InSiS3 (P-31m) by G0W0@r2SCAN -> bandgap calculated with G0W0 2.42 eV
Cu₄TiS₄ (copper titanium sulfide) (I4̄2m, #121) by DFT-r2SCAN -> bulk modulus B 84 GPa
gallium selenide (GaSe) (I4/mmm, #139) by r2SCAN+rVV10 -> magnetization M 0.00 μB per atom
Cd₃BeSe₄ (cadmium beryllium selenide) (P4̄3m, #215) by DFT-HSE06 -> Nv*K* for holes (HSE06) 2.1, smallest principal hole effective mass (HSE06) 1.18 m₀, largest principal hole effective mass (HSE06) 1.18 m₀, minimum same-k energy spacing between the topmost valence band and the next near the valence band maximum in HSE06 0.00 eV, assured hole Fermi surface complexity factor (HSE06) 2.1, assured hole DOS mass mdh calculated with the HSE06 hybrid functional 1.92 m₀